First-principles data

When hexagonal Ca1 Ga4 La1 (space group #191) is calculated with vdW-DF-cx, the computed band gap is 0.0 eV.
When tetragonal K2 Mn1 O7 V2 (space group #113) is calculated with HSE06, the computed band gap is 3.3 eV.
When triclinic C1 Cs1 N3 (space group #2) is calculated with HSE06, the computed band gap is 4.6 eV.
When cubic Ba2 O6 V1 Y1 (space group #225) is calculated with HSE06, the computed band gap is 2.8 eV.
We ran HSE06 on orthorhombic Gd1 O3 Ta1 (space group #38) and found that its computed band gap is 2.4 eV.
When MgIn3Sb3Te (space group R3m) is calculated with HSE06, the computed band gap is 0.9 eV.
When As2 Se1 Te2 (amorphous) is measured, the optical gap is 0.83 eV (298 K, photon energy where absorption coefficient is about 8 cm-1, optical transmission). We ran HSE06 on monoclinic As2 Se1 Te2 (space group #14) and found that its computed band gap is 1.0 eV.
When orthorhombic Be2 S3 Zn1 (space group #44) is calculated with G0W0 with spin-orbit coupling, the computed band gap is 4.6 eV.